{"compound": "O at an interstitial site in amorphous In-Ga-Zn oxide (In:Ga:Zn = 5:1:3 at. ratio)", "system": "at a site where it rests at charge 0 as a peroxide ion, with O bonded to Zn at 2.02 Å, Zn at 2.10 Å, In at 2.23 Å, and O bonded to Zn at 2.00 Å, In at 2.31 Å, Fermi level at the conduction band minimum, against ½O2", "method": "HSE06 (relaxed in HSE06)", "remark": "a learned potential made the glass; not checked against measurements, and a related check on crystals missed; one site in one model", "formation energy (charge 0) [eV]": 0.68, "formation energy (charge -1) [eV]": -0.03, "formation energy (charge -2) [eV]": -1.10}
{"compound": "NbN", "space_group": "P-6m2", "system": "neutral Nb vacancy, rich limits set by the pure elements or spontaneous vacancies, ignoring other compounds", "method": "optB86b-vdW on r2SCAN geometries", "remark": "not checked against measurements", "formation energy (Nb-rich) [eV]": 3.71, "formation energy (N-rich) [eV]": 1.04}
{"compound": "adsorbed CCHCH2CCCH2CHC on Rh(211)", "method": "r2SCAN+rVV10//rev-vdW-DF2", "remark": "the same calculation in rev-vdW-DF2 missed its lab check; the slab's lower magnetic state isn't used", "formation energy (against CH4(g) and H2(g)) [eV]": 7.93}
{"compound": "RhAl(110) slab with Al/Rh termination carrying adsorbed Al(CH3CH(CH2)CH3)", "method": "rev-vdW-DF2", "remark": "this method missed its lab check", "formation energy (against Al(s), CH4(g) and H2(g)) [eV]": 0.86}
{"compound": "CH3CH2CHC adsorbed on Si-terminated hexagonal MoSi2(10-11)", "method": "optB88-vdW//rev-vdW-DF2", "remark": "the same calculation in rev-vdW-DF2 missed its lab check", "formation energy (against CH4(g) and H2(g)) [eV]": 2.97}
{"compound": "oxygen interstitial in low-density a-InGaZnO4 with a density of 4.75 g cm⁻³", "system": "at a site where it rests at charge 0 as a peroxide ion, with O bonded to Ga at 1.94 Å, Zn at 2.21 Å, and O bonded to Ga at 2.05 Å, In at 2.21 Å, Fermi level at the conduction band minimum, against ½O2", "method": "DFT (r2SCAN)", "remark": "a learned potential made the glass; not checked against measurements, and a related check on crystals missed; a single hole may be bound too weakly; one site in one model; includes a lasting rearrangement of the glass", "formation energy (charge -1) [eV]": -0.43}
{"compound": "SiCl2N(C(CH3)(NCH(CH3)2))(CH(CH3)2) on a CoSi(100) surface with Co and Si atoms in its terminating layer", "method": "r2SCAN+rVV10//rev-vdW-DF2", "remark": "the same calculation in rev-vdW-DF2 missed its lab check; the slab's lower magnetic state isn't used", "formation energy (against CH4(g), NH3(g), SiH4(g), HCl(g) and H2(g)) [eV]": 2.83}
{"compound": "PF2 on Si-terminated Mo5Si3(110)", "method": "r2SCAN+rVV10//rev-vdW-DF2", "remark": "the same calculation in rev-vdW-DF2 missed its lab check", "formation energy (against HF(g), PH3(g) and H2(g)) [eV]": -2.67}